Crystal	Space group	Case	Method	DOS near E_F (about ±0.2 eV) [states/eV per atom]
trigonal Mo2Ru3	P-3m1, No. 164	at 10 GPa	rSCAN	0.912